Calculated properties

Rb2CdSiTe4 (I-42m); DFT (PBEsol); lowest optical phonon at the zone centre (negative if imaginary): 37.02 cm⁻¹